Compound  Symmetry  System  Theory  Remark  E_form [eV/atom]  expt.
Pt2ZrSr  P4/mmm, #123  -  optB86b-vdW  doubtful: it includes the strain energy of another functional's geometry  -0.9  -
MoW2Ta3  Cmmm, #65  -  r²SCAN+SOC  -  -0.1  -
NiSe  P-3m1, #164  2D form, 1 ML  r2SCAN  doubtful: it includes the strain energy of another functional's geometry  -0.3  -
L12-ordered Pt3Co  -  -  r2SCAN  doubtful  -0.1  -
Nb2O3  R-3, #148  -  PBEsol  -  -2.5  -
Nb4B7C  P-6m2, #187  -  PBEsol  -  -0.5  -
In6La  P4/nbm, #125  -  r2SCAN  -  -0.4  -
Ni2CoW  I4/mmm, #139  -  HSE06  doubtful: it includes the strain energy of another functional's geometry  0.3  -
Ta2Zn3O8  C2/c, #15  -  mBEEF  doubtful: it includes the strain energy of another functional's geometry  -2.4  -
Tl2S2Te  Cmc2_1, #36  -  PET-MAD-S 1.6 (machine-learned potential)  -  -0.3  -
monoclinic Sr2SiO4  -  -  LDA  doubtful: it includes the strain energy of another functional's geometry  -3.4  formation enthalpy -2329 kJ/mol (monoclinic)
ZnCaAs  C2/m, #12  -  PET-OMAD-S (machine-learned potential)  -  -0.8  -
Ag3CaSr2  P-3m1, #164  -  SOGGA  doubtful: it includes the strain energy of another functional's geometry  -0.2  -
VMoN2  P-6m2  -  r²SCAN+D3(BJ)-ATM  -  -0.9  -
Al9Rh5Cu  R3, #146  -  PET-OMat-S (machine-learned potential)  -  -0.8  -
Au3CuV2  Pm, #6  -  PET-OMat-S (machine-learned potential)  -  0.0  -